Within r2SCAN+rVV10, BaFeO8S2 (P-3m1) (-1.5% uniaxial strain along [0001]) is found to have a net moment of 0.33 μB per atom.